Relaxed structures from a DFT study of Rh on In's site in InP (F-43m)

They can include metastable forms and reference structures, such as a clean host or a free molecule. Learned potentials proposed many of the starting structures, and made any amorphous part.

A periodic cell (In127P128Rh, net moment 2 μB), relaxed in r2SCAN:
256
Lattice="-11.8135 11.8135 11.8135 11.8135 -11.8135 11.8135 11.8135 11.8135 -11.8135" pbc="T T T"
P 10.437 13.085 -10.437
In 11.821 8.954 -8.907
In 8.859 11.812 -8.86
P 7.38 7.389 -7.38
P 13.28 7.434 -7.418
P 10.328 10.345 -7.37
P 7.381 13.289 -7.381
In 5.905 5.905 -5.906
In 11.814 5.938 -5.93
In 8.856 8.861 -5.899
In 5.902 11.811 -5.902
In 8.859 14.762 -5.906
P 7.382 4.429 -4.43
P 13.285 4.449 -4.447
P 4.421 7.368 -4.422
P 10.336 7.387 -4.426
P 7.375 10.334 -4.422
P 4.426 13.294 -4.426
P 10.333 13.289 -4.421
In 8.858 5.905 -2.952
In 14.766 5.908 -2.954
In 2.946 5.881 -2.947
In 5.898 8.851 -2.948
In 11.813 8.862 -2.947
In 2.949 11.813 -2.95
In 8.852 11.815 -2.947
In 5.898 14.776 -2.949
In 2.942 17.752 -2.943
P 4.395 4.379 -1.467
P 10.339 4.43 -1.478
P 16.239 4.426 -1.477
P 1.472 7.365 -1.472
P 7.366 7.364 -1.472
P 13.291 7.383 -1.474
P 4.422 10.331 -1.474
P 10.329 10.334 -1.472
P 1.474 13.295 -1.475
P 7.373 13.295 -1.474
P 4.419 16.261 -1.476
P 1.468 19.245 -1.468
Rh -0.001 0 0
In 5.917 0 0
In 11.813 0 0
In 17.709 0 0
In 2.906 2.859 -0.008
In 20.72 2.859 0.008
In 8.865 2.951 0
In 14.761 2.951 0
In -0.001 5.874 0
In 5.883 5.875 0
In 11.813 5.907 0
In 17.743 5.875 0.001
In 2.947 8.848 0
In 8.847 8.851 -0.001
In -0.001 11.813 0
In 5.897 11.813 0
In 2.947 14.779 0.001
In 8.847 14.776 0.002
In -0.001 17.752 0
P 1.376 -1.272 1.376
P 7.392 -1.476 1.48
P 13.285 -1.479 1.484
P 19.183 -1.468 1.485
P 4.443 1.468 1.485
P 10.341 1.479 1.484
P 16.234 1.476 1.48
P 1.468 4.381 1.469
P 7.387 4.426 1.478
P 13.287 4.43 1.479
P 19.231 4.379 1.467
P -1.473 7.365 1.473
P 4.419 7.365 1.476
P 10.334 7.383 1.475
P 16.26 7.364 1.473
P 1.474 10.332 1.475
P 7.373 10.332 1.474
P -1.476 13.295 1.475
P 4.422 13.295 1.474
P 10.329 13.293 1.472
P 1.472 16.262 1.473
P -1.469 19.245 1.468
In -0.008 2.859 2.907
In -2.948 5.881 2.947
In 2.942 5.874 2.943
In -0.001 8.848 2.948
In 5.898 8.85 2.95
In 11.813 8.862 2.948
In 8.852 11.812 2.948
In 0 14.779 2.948
In 5.898 14.776 2.949
In 2.946 17.746 2.947
In -2.943 17.752 2.943
In 11.814 -2.963 2.966
In 17.713 -2.952 2.958
In 5.907 -2.949 2.954
In 2.953 0.002 2.954
In 8.866 -0.001 2.961
In 14.76 0.001 2.961
In 17.719 2.948 2.954
In 5.913 2.952 2.958
In 11.812 2.963 2.966
In 8.86 5.908 2.955
In 14.767 5.905 2.953
In -2.951 11.813 2.95
In 2.949 11.813 2.95
P 7.382 -4.429 4.43
P 13.286 -4.449 4.447
P 4.431 -1.476 4.432
P 10.339 -1.482 4.44
P 16.235 -1.48 4.438
P 1.484 1.468 4.444
P 7.391 1.479 4.438
P 13.287 1.481 4.44
P -1.468 4.379 4.396
P 4.432 4.425 4.433
P 10.34 4.449 4.447
P 16.243 4.429 4.43
P -4.423 7.368 4.422
P 1.475 7.365 4.42
P 7.383 7.384 4.431
P 13.29 7.387 4.426
P -1.475 10.331 4.423
P 4.426 10.333 4.426
P 10.333 10.338 4.422
P -4.427 13.294 4.426
P 1.473 13.295 4.423
P 7.375 13.293 4.422
P -1.477 16.261 4.42
P 4.421 16.259 4.422
In 5.905 -5.906 5.906
In 8.863 -2.963 5.915
In 14.762 -2.963 5.915
In 2.953 -2.949 5.908
In -0.001 0 5.918
In 5.91 0.002 5.911
In 11.813 0 5.916
In 2.957 2.952 5.914
In 8.864 2.962 5.915
In 14.762 2.963 5.915
In -5.907 5.905 5.906
In -0.001 5.875 5.884
In 5.907 5.908 5.908
In 11.812 5.938 5.93
In -2.949 8.851 5.899
In 2.949 8.85 5.899
In 8.859 8.865 5.906
In -5.903 11.811 5.903
In -0.001 11.813 5.898
In 5.902 11.816 5.903
In -2.95 14.776 5.899
In 2.948 14.776 5.899
In 8.856 14.766 5.9
P 4.429 -4.429 7.383
P 10.337 -4.448 7.394
P 1.479 -1.476 7.393
P 7.387 -1.481 7.388
P 13.287 -1.482 7.391
P 4.437 1.479 7.392
P 10.339 1.482 7.391
P -4.431 4.429 7.383
P 1.477 4.426 7.388
P 7.391 4.445 7.392
P 13.289 4.448 7.394
P -7.381 7.389 7.381
P -1.473 7.364 7.367
P 4.43 7.384 7.384
P 10.346 7.434 7.418
P -4.423 10.334 7.376
P 1.473 10.332 7.374
P 7.381 10.338 7.382
P -7.382 13.289 7.382
P -1.474 13.295 7.374
P 4.421 13.293 7.376
P 10.328 13.281 7.37
P 7.38 16.238 7.381
In -0.002 8.851 8.848
In 0.001 14.776 8.848
In 8.87 -5.939 8.871
In 5.914 -2.963 8.864
In 11.813 -2.965 8.866
In 2.96 -0.001 8.867
In 8.863 0 8.864
In 0 2.951 8.866
In 5.915 2.962 8.865
In 11.813 2.965 8.866
In -2.953 5.905 8.859
In 2.954 5.908 8.861
In 8.866 5.932 8.867
In -5.9 8.861 8.857
In 5.905 8.865 8.86
In 11.805 8.954 8.907
In -8.861 11.811 8.86
In -2.948 11.814 8.853
In 2.947 11.812 8.853
In 8.859 11.815 8.86
In -5.907 14.762 8.86
In 5.899 14.766 8.857
P 10.345 -7.432 10.346
P 7.393 -4.448 10.338
P 4.439 -1.482 10.34
P 10.338 -1.482 10.339
P 1.483 1.479 10.342
P 7.39 1.482 10.34
P -1.479 4.43 10.34
P 4.446 4.449 10.341
P 10.34 4.449 10.341
P -4.427 7.387 10.337
P 1.474 7.383 10.335
P 7.417 7.434 10.347
P -7.37 10.345 10.329
P -1.473 10.334 10.33
P 4.421 10.338 10.334
P -4.422 13.289 10.334
P 1.471 13.293 10.33
P 7.369 13.281 10.329
P 10.437 10.541 10.437
P -10.438 13.085 10.438
In 2.965 -2.963 11.815
In 8.865 -2.965 11.814
In -0.001 0 11.814
In 5.915 0 11.814
In 2.965 2.963 11.813
In 8.865 2.965 11.813
In -5.931 5.938 11.815
In -0.001 5.907 11.814
In 5.93 5.938 11.813
In -2.948 8.862 11.814
In 2.947 8.862 11.814
In -8.908 8.954 11.822
In 8.906 8.954 11.806
P 1.483 -1.479 13.286
P 7.39 -1.482 13.288
P 4.439 1.481 13.288
P -4.447 4.449 13.286
P 1.478 4.43 13.288
P 7.393 4.448 13.29
P -7.419 7.434 13.281
P -1.475 7.383 13.292
P 4.426 7.387 13.291
In 5.914 -2.963 14.762
In 2.96 0.001 14.761
In -0.001 2.951 14.762
In 5.914 2.963 14.763
In -2.955 5.908 14.766
In 2.952 5.905 14.768
P 4.437 -1.48 16.236
P 1.479 1.476 16.235
P -1.478 4.426 16.24
P 4.429 4.429 16.244
In 2.957 -2.952 17.714
In -0.001 0 17.71
In 2.953 2.948 17.72
In 0 5.875 17.744
P 1.484 -1.468 19.184
P 1.467 4.379 19.232
In 0.007 2.859 20.721

A periodic cell (In127P128Rh, charge -1, net moment 3 μB), relaxed in r2SCAN:
256
Lattice="-11.8135 11.8135 11.8135 11.8135 -11.8135 11.8135 11.8135 11.8135 -11.8135" pbc="T T T"
In 11.841 8.912 -8.912
In 8.912 11.841 -8.912
P 7.384 7.385 -7.385
P 13.283 7.402 -7.402
P 10.339 10.34 -7.398
P 7.402 13.284 -7.402
In 5.908 5.909 -5.909
In 11.816 5.92 -5.92
In 8.869 8.869 -5.92
In 5.919 11.817 -5.92
P 7.38 4.429 -4.429
P 13.288 4.436 -4.436
P 4.428 7.381 -4.428
P 10.335 7.386 -4.434
P 7.386 10.336 -4.434
P 4.435 13.289 -4.436
In 5.896 2.953 -2.953
In 11.814 2.957 -2.956
In 2.952 5.897 -2.952
In 8.859 5.908 -2.957
In 14.77 5.905 -2.954
In 5.908 8.86 -2.956
In 11.814 8.862 -2.958
In 2.956 11.815 -2.956
In 8.861 11.815 -2.957
In 5.905 14.77 -2.954
In 17.733 2.944 -2.944
In 2.944 17.734 -2.944
P 7.378 1.476 -1.476
P 13.29 1.478 -1.477
P 19.211 1.474 -1.474
P 4.411 4.412 -1.47
P 10.335 4.431 -1.477
P 16.246 4.428 -1.477
P 1.475 7.379 -1.475
P 7.377 7.378 -1.475
P 13.29 7.383 -1.477
P 4.43 10.336 -1.477
P 10.335 10.336 -1.477
P 1.477 13.291 -1.477
P 7.383 13.291 -1.477
P 4.427 16.247 -1.477
P 1.473 19.212 -1.474
P 1.357 1.357 -1.357
Rh 0 0 0
In 5.89 0 0
In 11.813 0 0
In 17.736 0 0
In 2.901 2.902 -0.027
In 8.855 2.952 -0.001
In 14.77 2.952 0.002
In 0 5.89 0
In 5.893 5.894 -0.003
In 11.813 5.907 0
In 2.952 8.856 -0.001
In 8.857 8.857 -0.001
In -0.001 11.814 0
In 5.906 11.814 0
In 2.952 14.771 0.002
In 0 17.737 0
P 1.357 -1.357 1.358
P -1.357 1.357 1.357
P 7.378 -1.476 1.476
P 13.29 -1.478 1.478
P 19.211 -1.474 1.474
P 4.415 1.474 1.474
P 10.336 1.478 1.478
P 16.247 1.476 1.476
P 1.474 4.416 1.475
P 7.379 4.428 1.478
P 13.29 4.43 1.478
P -1.476 7.379 1.476
P 4.427 7.38 1.478
P 10.335 7.383 1.478
P 1.477 10.336 1.478
P 7.383 10.336 1.478
P -1.478 13.291 1.478
P 4.43 13.291 1.478
P 1.475 16.248 1.476
P -1.474 19.212 1.474
In 17.734 -2.944 2.945
In 2.901 -0.027 2.902
In -0.028 2.902 2.902
In 5.893 2.945 2.945
In 2.944 5.893 2.945
In -2.945 17.734 2.945
In 5.897 -2.952 2.953
In 11.814 -2.957 2.957
In 8.856 -0.002 2.953
In 14.77 0.002 2.952
In 11.812 2.956 2.957
In 17.729 2.953 2.953
In -2.953 5.897 2.953
In 8.856 5.905 2.954
In 14.767 5.908 2.957
In -0.002 8.856 2.952
In 5.905 8.857 2.954
In 11.811 8.861 2.958
In -2.957 11.815 2.957
In 2.956 11.812 2.957
In 8.861 11.812 2.958
In 0.001 14.771 2.952
In 5.907 14.767 2.957
In 2.952 17.73 2.953
P 7.38 -4.429 4.429
P 13.288 -4.436 4.436
P 4.411 -1.47 4.412
P 10.335 -1.477 4.431
P 16.246 -1.477 4.428
P 1.474 1.474 4.416
P 7.379 1.478 4.428
P 13.29 1.477 4.431
P -1.471 4.412 4.412
P 4.428 4.429 4.429
P 10.337 4.436 4.436
P 16.246 4.429 4.429
P -4.429 7.38 4.429
P 1.477 7.38 4.428
P 7.384 7.385 4.433
P 13.291 7.386 4.434
P -1.478 10.336 4.431
P 4.435 10.338 4.436
P 10.337 10.338 4.435
P -4.436 13.289 4.436
P 1.477 13.291 4.431
P 7.385 13.291 4.434
P -1.478 16.247 4.428
P 4.428 16.246 4.429
In 5.908 -5.909 5.909
In 11.816 -5.92 5.92
In 2.952 -2.952 5.897
In 8.859 -2.957 5.909
In 14.77 -2.954 5.906
In 0 0 5.891
In 5.893 -0.003 5.894
In 11.813 0 5.907
In 2.944 2.945 5.894
In -2.953 2.953 5.897
In 8.856 2.954 5.906
In 14.767 2.957 5.909
In -5.909 5.909 5.909
In -0.004 5.894 5.894
In 5.904 5.905 5.905
In 11.81 5.92 5.92
In -2.957 8.86 5.909
In 2.954 8.857 5.906
In 8.86 8.861 5.917
In -5.92 11.817 5.92
In -0.001 11.814 5.907
In 5.919 11.81 5.92
In -2.955 14.77 5.905
In 2.956 14.767 5.909
P 7.384 -7.385 7.385
P 13.283 -7.402 7.402
P 4.428 -4.429 7.381
P 10.335 -4.434 7.386
P 1.475 -1.475 7.379
P 7.377 -1.475 7.378
P 13.29 -1.478 7.384
P -1.476 1.476 7.379
P 4.427 1.478 7.381
P 10.336 1.478 7.384
P -4.429 4.429 7.381
P 1.477 4.428 7.381
P 7.384 4.433 7.385
P 13.291 4.434 7.386
P -7.385 7.385 7.385
P -1.476 7.378 7.378
P 4.433 7.385 7.385
P 10.343 7.402 7.402
P -4.434 10.336 7.386
P 1.477 10.336 7.383
P 7.401 10.343 7.402
P -7.403 13.284 7.402
P -1.478 13.291 7.383
P 4.433 13.291 7.386
In 11.84 -8.912 8.912
In 8.868 -5.921 8.869
In 5.908 -2.957 8.86
In 11.814 -2.958 8.862
In 2.952 -0.001 8.857
In 8.857 -0.001 8.858
In -0.002 2.952 8.857
In 5.905 2.954 8.857
In 11.812 2.958 8.862
In -2.957 5.908 8.86
In 2.954 5.906 8.858
In 8.86 5.917 8.861
In -5.921 8.869 8.869
In -0.002 8.857 8.857
In 5.916 8.861 8.862
In 11.785 8.912 8.912
In -8.913 11.841 8.912
In -2.958 11.815 8.862
In 2.957 11.812 8.862
In 8.911 11.786 8.912
P 10.339 -7.398 10.34
P 7.385 -4.434 10.336
P 4.43 -1.477 10.337
P 10.335 -1.477 10.336
P 1.477 1.478 10.337
P 7.382 1.478 10.337
P -1.478 4.431 10.336
P 4.435 4.436 10.339
P 10.337 4.435 10.338
P -4.434 7.386 10.336
P 1.477 7.383 10.337
P 7.402 7.402 10.344
P -7.399 10.34 10.34
P -1.478 10.336 10.336
P 4.434 10.338 10.338
P 10.456 10.457 10.457
In 8.912 -8.912 11.841
In 5.919 -5.92 11.817
In 2.956 -2.957 11.815
In 8.861 -2.958 11.816
In -0.001 0 11.814
In 5.906 0 11.814
In -2.957 2.956 11.815
In 2.956 2.957 11.813
In 8.861 2.958 11.812
In -5.92 5.92 11.817
In -0.001 5.907 11.814
In 5.919 5.92 11.811
In -8.913 8.912 11.841
In -2.958 8.861 11.816
In 2.957 8.861 11.812
In 8.912 8.912 11.786
P 7.401 -7.402 13.284
P 4.435 -4.436 13.289
P 1.477 -1.478 13.291
P 7.383 -1.478 13.291
P -1.478 1.478 13.291
P 4.43 1.477 13.292
P -4.436 4.436 13.289
P 1.477 4.431 13.292
P 7.385 4.434 13.291
P -7.402 7.402 13.284
P -1.478 7.383 13.291
P 4.433 7.386 13.292
In 5.905 -2.954 14.771
In 2.951 0.002 14.771
In 0.001 2.952 14.772
In 5.908 2.957 14.768
In -2.955 5.905 14.771
In 2.956 5.908 14.768
P 4.427 -1.478 16.247
P 1.475 1.476 16.249
P -1.478 4.428 16.248
P 4.428 4.429 16.247
In 2.944 -2.945 17.734
In -0.001 0 17.737
In -2.945 2.944 17.734
In 2.952 2.953 17.73
P 1.473 -1.474 19.212
P -1.474 1.474 19.212
